Calculations on Sc5FeAg4 (space group P4/mmm, No. 123) with HSE06 yield a formation energy of -0.16 eV/atom.
With HSE06, we obtain for Ir7Zn (space group Fm-3m, No. 225) (remark: without LO-TO splitting) a highest zone-center phonon frequency of 214 cm-1.
Calculations on C14H4Br10 (space group P-1, No. 2) (at 3 GPa) with rVV10 yield a hole mass (harmonic mean over directions) of 2.497 m_e.
Calculations on NbWMn4 (space group P-3m1) with BLYP yield a formation energy of -0.09 eV/atom.
Calculations on V3WCo4Ge4 (space group Pm) with PBEsol yield a density of states within about 0.4 eV of the Fermi level of 0.885 states/eV per atom.
With PET-OMat-S (machine-learned potential), we obtain for Zr3Ti3Sn2Ge (space group P-62m, No. 189) a volume of 20.2 Å³/atom.
Calculations on CaOF (space group C2/m, No. 12) with AM05 (remark: doubtful) yield a hole mass (harmonic mean over directions) of 8.001 m_e.
With PBEsol, we obtain for Ca3Cu3Ga6Sn2Si (space group C2, No. 5) (at 6 GPa) a density of states within about 0.4 eV of the Fermi level of 0.219 states/eV per atom.
With PBEsol, we obtain for Cu3Ni2AgIn2 (space group R3m) a density of states within about 0.2 eV of the Fermi level of 0.426 states/eV per atom.
With MACE-MPA-0 (machine-learned potential), we obtain for Nb6MoMn (space group Cmmm, No. 65) a volume of 17.0 Å³/atom.
With PBEsol+DMFT, we obtain for Hf3NbCN3 (space group Amm2, No. 38) (-1% biaxial strain in the (001) plane) a theoretical band gap of 0.00 eV.
Calculations on CSe2 (carbon diselenide) (space group Cmce, No. 64) with BEEF-vdW yield a theoretical band gap of 2.48 eV.